Calculations on CeSH in P6₃/mmc, hexagonal with PBEsol+SOC yield a DOS near EF (about ±0.2 eV) of 2.089 states/eV per atom, a largest on-site spin moment of 0.794 μB and a largest orbital moment magnitude on any atom of 0.685 μB. With LAK, we obtain for NbNi₂Sn in Fm3̄m, cubic a DOS near EF (about ±0.2 eV) of 0.490 states/eV per atom and an average vF of 4.305 10⁵ m/s. With LDA, we obtain for TiMoSi in Fmmm, orthorhombic a DOS near EF (about ±0.2 eV) of 0.862 states/eV per atom. Calculations on MgLu₃Y₂ in P4/mmm, tetragonal with r2SCAN yield a DOS near EF (about ±0.2 eV) of 1.365 states/eV per atom. With SCAN+rVV10, we obtain for 1T-TiTe₂ a DOS near EF (about ±0.2 eV) of 0.432 states/eV per atom and an average vF of 4.094 10⁵ m/s. With LDA, we obtain for TaNbAsP in Pmm2, orthorhombic a DOS near EF (about ±0.2 eV) of 0.107 states/eV per atom. Calculations on CaScS2 in P4/mmm (on the lattice of CaYS2) with HSE06 yield a DOS near EF (about ±0.2 eV) of 0.343 states/eV per atom and an average vF of 6.596 10⁵ m/s. Calculations on TaVGa₂ in Amm2, orthorhombic (-0.8% (001) biaxial strain) with WC yield a DOS near EF (about ±0.2 eV) of 0.351 states/eV per atom and an average vF of 3.582 10⁵ m/s. Calculations on Ti₄Zn₃ in P6/mmm, hexagonal with PBEsol yield a DOS near EF (about ±0.2 eV) of 1.226 states/eV per atom, a G_VRH of 59.78 GPa, a Young's modulus (Voigt–Reuss–Hill average) of 154.5 GPa, a second-order elastic constant C11 of 211.5 GPa, a second-order elastic constant C12 of 87.67 GPa and a second-order elastic constant C13 of 79.67 GPa. Calculations on Rh₂Sn₃Pb in Fmm2, orthorhombic with WC yield a DOS near EF (about ±0.2 eV) of 0.437 states/eV per atom. Calculations on TaW2Mo in Immm (at 8 GPa) with TM yield a DOS near EF (about ±0.2 eV) of 0.378 states/eV per atom and an average vF of 7.869 10⁵ m/s. Calculations on NbCrN in P4/nmm (+2% uniaxial strain along [001], other dimensions held) with PBEsol yield a DOS near EF (about ±0.2 eV) of 0.368 states/eV per atom, a strain-induced change in total energy of 6.816 meV/atom and an axial stress under uniaxial loading (tensile positive) of 9.745 GPa. With HSE06, we obtain for Ir3PtGe4 in P4/mmm a DOS near EF (about ±0.2 eV) of 0.458 states/eV per atom. Calculations on Ag4CaAs2 in R-3m (on the lattice of Ag4CaSb2) with r2SCAN yield a DOS near EF (about ±0.2 eV) of 0.054 states/eV per atom. With LDA, we obtain for Zr3S3Se2Te in P3m1 (-0.8% biaxial strain in the (0001) plane) a DOS near EF (about ±0.2 eV) of 0.212 states/eV per atom, a strain-induced change in total energy of 1.411 meV/atom and an average in-plane normal stress (+ tensile, − compressive) of -1.217 GPa. Calculations on LaAuSn in P63mc (+1% biaxial strain in the (0001) plane) with OFR2 (remark: doubtful: the average over energy may be far from the value at the Fermi level itself, and can even change the other way) yield a DOS near EF (about ±0.2 eV) of 0.211 states/eV per atom.